Computed values

PBE0-D3(BJ)//ωB97X-D3(BJ) predicts that the gas-phase dissociative electron attachment e⁻ + Et2S2 → CH3CH2SSCH2CH2⁻ (as loosely held pieces) + H (parent molecule: diethyl disulfide) (remark: not checked against measurements) has a 0 K thermochemical threshold energy of 2.20 eV.

B2GP-PLYP-D3(BJ)//ωB97X-D3(BJ) gives the gas-phase ion-pair formation e⁻ + IrCp(CO)(SMe2) → Ir(CO)(SMe2)⁺ + Cp⁻ + e⁻ (remark: not checked against measurements; a ground state's spin is unsure) a 0 K thermochemical threshold energy of 9.39 eV.

PBE0-D3(BJ)//ωB97X-D3(BJ) gives the gas-phase dissociative ionization e⁻ + TiCpH → TiCp + H⁺ + 2 e⁻ (remark: not checked against measurements; a ground state's spin is unsure) a 0 K thermochemical threshold energy of 16.67 eV.

ωB97M-V//ωB97X-D3(BJ) gives the gas-phase electron-impact dissociative ionization e + MoSCl → MoCl⁺ + S + 2e (remark: not checked against measurements; unsure, as CCSD(T) disagrees) a 0 K thermochemical threshold energy of 12.24 eV.

r2SCAN-D4//ωB97X-D3(BJ) predicts that the gas-phase dissociative electron attachment e⁻ + SnH3(OSiMe3) → SnH3 + OSiMe3⁻ (remark: not checked against measurements) has a 0 K thermochemical threshold energy of 1.05 eV.

B2GP-PLYP-D3(BJ)//ωB97X-D3(BJ) gives the gas-phase dissociative electron attachment e⁻ + GaEtCl → GaCl⁻ + C2H5 (remark: not checked against measurements) a 0 K thermochemical threshold energy of 0.51 eV.

r2SCAN-D4//ωB97X-D3(BJ) predicts that dissociative ionization of gaseous RuHCl2 into RuHCl + Cl⁺ + 2 e⁻ by electron impact (remark: not checked against measurements; a ground state's spin is unsure) has a 0 K thermochemical threshold energy of 17.12 eV.

ωB97M-V//ωB97X-D3(BJ) predicts that the gas-phase dissociative electron attachment e⁻ + RhCp(N2) → Rh(N2)⁻ + Cp (remark: not checked against measurements; a ground state's spin is unsure) has a 0 K thermochemical threshold energy of 2.52 eV.

B2GP-PLYP-D3(BJ)//ωB97X-D3(BJ) gives the gas-phase dissociative electron attachment e⁻ + GeMe3(SiCl3) → GeMe3 + SiCl3⁻ (remark: not checked against measurements) a 0 K thermochemical threshold energy of 0.55 eV.

PBE0-D3(BJ)//ωB97X-D3(BJ) predicts that the gas-phase dissociative ionization e⁻ + YHEt2 → YHEt⁺ (rearranged) + C2H5 + 2 e⁻ (remark: not checked against measurements) has a 0 K thermochemical threshold energy of 8.25 eV.

B2GP-PLYP-D3(BJ)//ωB97X-D3(BJ) gives the gas-phase dissociative ionization e⁻ + AlH(OtBu) → Al(OtBu) + H⁺ + 2 e⁻ (remark: not checked against measurements) a 0 K thermochemical threshold energy of 14.98 eV.

ωB97M-V//ωB97X-D3(BJ) predicts that the gas-phase dissociative electron attachment e⁻ + AlMeI → AlI + CH3⁻ (remark: not checked against measurements) has a 0 K thermochemical threshold energy of 1.35 eV.

ωB97M-V//ωB97X-D3(BJ) gives the gas-phase electron-impact dissociative ionization ICl + e⁻ → I⁺ + Cl + 2e⁻ (remark: not checked against measurements) a 0 K thermochemical threshold energy of 12.36 eV.

ωB97M-V//ωB97X-D3(BJ) gives the gas-phase dissociative electron attachment e⁻ + GaMe2(NEtMe) → GaMe(NEtMe) + CH3⁻ (remark: not checked against measurements) a 0 K thermochemical threshold energy of 3.25 eV.

r2SCAN-D4//ωB97X-D3(BJ) predicts that the gas-phase dissociative electron attachment e⁻ + AlMe(NHtBu) → Al(NHtBu) + CH3⁻ (remark: not checked against measurements) has a 0 K thermochemical threshold energy of 1.92 eV.

B2GP-PLYP-D3(BJ)//ωB97X-D3(BJ) predicts that dissociative electron capture by gaseous AlH3(PH3) to give AlH2(PH3)⁻ and atomic hydrogen (remark: not checked against measurements) has a 0 K thermochemical threshold energy of 2.83 eV.